Calculated properties

Crystal, Symmetry, expt., Method, G-modulus [GPa], Young's modulus E [GPa]
NaLa2Zr2Ta3S10, "Cm, no. 8", -, r²SCAN, 43, 112
strontium beryllium oxide (SrBe4O5), "C2, no. 5", -, r²SCAN, 87, 218
thallium scandium indium selenide (Tl3ScIn2Se6), "C2/m, no. 12", -, r2SCAN+rVV10, 24, 62
NdMo6O2S6, "R-3, no. 148", -, r²SCAN, 46, 121
scandium platinum boride (Sc4Pt12B), "Im-3m, no. 229", -, r²SCAN, 82, 218
CuPF6 (copper(I) hexafluorophosphate), "R-3, no. 148", -, r²SCAN, 5, 13
Mg2Be17 intermetallic, "R-3m, no. 166", -, r²SCAN, 95, 219
CaNi4B, P6/mmm, -, PBEsol, 77, 197
potassium vanadium sulfide (KV3S6), "P-62m, no. 189", -, r²SCAN, 21, 53
Fe2O3 (ferric oxide), "Pbca, no. 61", "Fe2O3 (hematite, R-3c): shear modulus = 94 GPa, Young's modulus = 200 GPa (approximate)", r2SCAN+U, 93, 244
CaNd3Ta2N6, C2/m, -, r²SCAN, 114, 282
KCa4Hg2TlC16, "P3m1, no. 156", -, r2SCAN+rVV10, 52, 125